SrAgTeF (P4/nmm, #129) by G0W0 from r2SCAN (with r2SCAN's spin-orbit coupling added) → calculated least direct gap by G0W0 with spin-orbit coupling 2.45 eV, calculated excess of the least direct gap over the band gap by G0W0 with spin-orbit coupling 0.00 eV
CdSe2 (Pnnm) by G0W0 from r2SCAN (with r2SCAN's spin-orbit coupling added) → calculated least direct gap by G0W0 with spin-orbit coupling 1.29 eV, calculated excess of the least direct gap over the band gap by G0W0 with spin-orbit coupling 0.32 eV
Ba3Ga3Sn2SbO14 (P321) by G0W0 from r2SCAN (with r2SCAN's spin-orbit coupling added) → calculated least direct gap by G0W0 with spin-orbit coupling 4.98 eV, calculated excess of the least direct gap over the band gap by G0W0 with spin-orbit coupling 0.10 eV
Ga4As2O9 (Pbam, #55) by G0W0 from r2SCAN (with r2SCAN's spin-orbit coupling added) → calculated least direct gap by G0W0 with spin-orbit coupling 5.88 eV, calculated excess of the least direct gap over the band gap by G0W0 with spin-orbit coupling 0.02 eV
MgTl2SiP4 (I-42m, #121) by G0W0 from r2SCAN (with r2SCAN's spin-orbit coupling added) → calculated least direct gap by G0W0 with spin-orbit coupling 1.29 eV, calculated excess of the least direct gap over the band gap by G0W0 with spin-orbit coupling 0.00 eV
Sn2W8Se11S12 (P-3) by G0W0 from r2SCAN (with r2SCAN's spin-orbit coupling added) → calculated least direct gap by G0W0 with spin-orbit coupling 1.04 eV, calculated excess of the least direct gap over the band gap by G0W0 with spin-orbit coupling 0.26 eV
CdBeS2 (Pna2_1, #33) by G0W0 from r2SCAN (with r2SCAN's spin-orbit coupling added) → calculated least direct gap by G0W0 with spin-orbit coupling 4.06 eV, calculated excess of the least direct gap over the band gap by G0W0 with spin-orbit coupling 0.00 eV
Sb8O11 (Cm, #8) by G0W0 from r2SCAN (with r2SCAN's spin-orbit coupling added) → calculated least direct gap by G0W0 with spin-orbit coupling 3.38 eV, calculated excess of the least direct gap over the band gap by G0W0 with spin-orbit coupling 0.18 eV
SrPb2Cd2S3F4 (C2) by G0W0 from r2SCAN (with r2SCAN's spin-orbit coupling added) → calculated least direct gap by G0W0 with spin-orbit coupling 3.45 eV, calculated excess of the least direct gap over the band gap by G0W0 with spin-orbit coupling 0.14 eV
Sr3LaSbTe2Se (R3m, #160) by G0W0 from r2SCAN (with r2SCAN's spin-orbit coupling added) → calculated least direct gap by G0W0 with spin-orbit coupling 1.93 eV, calculated excess of the least direct gap over the band gap by G0W0 with spin-orbit coupling 0.50 eV
InAlN2 (Pmc2_1, #26) by G0W0 from r2SCAN (with r2SCAN's spin-orbit coupling added) → calculated least direct gap by G0W0 with spin-orbit coupling 2.84 eV, calculated excess of the least direct gap over the band gap by G0W0 with spin-orbit coupling 0.00 eV
CdSiTe3 (P4_2/mnm, #136) by G0W0 from r2SCAN (with r2SCAN's spin-orbit coupling added) → calculated least direct gap by G0W0 with spin-orbit coupling 2.15 eV, calculated excess of the least direct gap over the band gap by G0W0 with spin-orbit coupling 0.04 eV
NaBe4NbO7 (P6_3mc, #186) by G0W0 from r2SCAN (with r2SCAN's spin-orbit coupling added) → calculated least direct gap by G0W0 with spin-orbit coupling 5.72 eV, calculated excess of the least direct gap over the band gap by G0W0 with spin-orbit coupling 0.00 eV
LaBiOS2 (P4/nmm) by G0W0 from r2SCAN (with r2SCAN's spin-orbit coupling added) → calculated least direct gap by G0W0 with spin-orbit coupling 0.83 eV, calculated excess of the least direct gap over the band gap by G0W0 with spin-orbit coupling 0.00 eV
K3BiO (Cm, #8) by G0W0 from r2SCAN (with r2SCAN's spin-orbit coupling added) → calculated least direct gap by G0W0 with spin-orbit coupling 1.28 eV, calculated excess of the least direct gap over the band gap by G0W0 with spin-orbit coupling 0.03 eV
Sb4TeSe5 (Cm, #8) by G0W0 from r2SCAN (with r2SCAN's spin-orbit coupling added) → calculated least direct gap by G0W0 with spin-orbit coupling 0.89 eV, calculated excess of the least direct gap over the band gap by G0W0 with spin-orbit coupling 0.14 eV